Calculated properties

ScBP2 in Amm2, #38 by SevenNet-0 (machine-learned potential) -> heat of formation -0.45 eV per atom
trigonal BaSi2 in P-3m1, #164 by WC -> heat of formation -0.49 eV per atom; vs measured: BaSi2 (Pnma): formation enthalpy -36.6 kcal/mol (298 K)
Cs2RbBiF6 in Fm-3m by r²SCAN -> heat of formation -2.84 eV per atom
SnO in P63mc by r²SCAN+rVV10 -> heat of formation -0.88 eV per atom; vs measured: SnO (tetragonal, P4/nmm): formation enthalpy -286 kJ/mol
CrMoN2 in P-3m1, #164 by GGA-PBE -> heat of formation -0.45 eV per atom
LiTaF3 in P6_3/mmc, #194 by GGA-PBEsol -> heat of formation -1.88 eV per atom
PbSiCl6 in P312, #149 by PBEsol+D3 -> heat of formation -1.27 eV per atom
Rb2Na4Ni2O5 in P4_2/mnm, #136 by PBE+U -> heat of formation -1.32 eV per atom
6H-SiC in P6_3mc, #186 by PET-OMat-S (machine-learned potential) -> heat of formation -0.26 eV per atom; vs measured: formation enthalpy -65.2 kJ/mol (6H, 298 K)
Sn2PbSi5 in Cmm2, #35 by GGA-PBE -> heat of formation 0.25 eV per atom
Pd2BiSn in P-6m2, #187 by GGA-PBE -> heat of formation -0.38 eV per atom
YInAl2O6 in R32 by MACE-MPA-0 (machine-learned potential) -> heat of formation -2.88 eV per atom
SnGeSi8 in R3m, #160 by GGA-PBE -> heat of formation 0.08 eV per atom
LiCrRhO4 in Imma, #74 by PBE+U -> heat of formation -1.91 eV per atom
GeHf2N4 in P2_1/m, #11 by GGA-PBEsol -> heat of formation -1.03 eV per atom
TiSnTe in P3m1, #156 by WC (remark: doubtful: it includes the strain energy of another functional's geometry) -> heat of formation -0.34 eV per atom
CuInB2C2 in P-3m1 by GGA-PBE (remark: doubtful: it includes the strain energy of another functional's geometry) -> heat of formation 0.31 eV per atom
Hf3NbO8 in I-42m, #121 by RPBE (remark: doubtful: it includes the strain energy of another functional's geometry) -> heat of formation -2.92 eV per atom
CaMgAsI in Pmm2 by MS2 -> heat of formation -0.95 eV per atom
HfZrAlN3 in P3m1 by MACE-MPA-0 (machine-learned potential) -> heat of formation -1.47 eV per atom
SnGe3O8 in Pmmm, #47 by SevenNet-0 (machine-learned potential) -> heat of formation -1.62 eV per atom
MoNb2CN2 in P3m1, #156 by PET-OMAD-S (machine-learned potential) -> heat of formation -0.73 eV per atom
MoReSn2Se8 in P3m1, #156 by rev-vdW-DF2 -> heat of formation -0.17 eV per atom
TmFeB4 in Pbam, #55 by GGA-PBE -> heat of formation -0.65 eV per atom